Computed values

Ti(0001) with 3.4 I per nm² on its terrace, etch step *TiI + *I → TiI2(g) (the Ti is an adatom, and takes I from the terrace), 1.19 nm² cell by r²SCAN+rVV10 (remark: r2SCAN+rVV10's magnetism here may be an artefact; the saddle may be that of another motion) → Ti-I separation at the saddle point (bond formed in the reaction) 3.96 Å, Ti–I separation at the saddle point (shortest of 3 bonds broken in the reaction) 2.84 Å, Ti–I separation at the saddle point (longest of 3 bonds broken in the reaction) 3.58 Å, lower limit of the imaginary vibrational frequency at the transition state 18 cm-1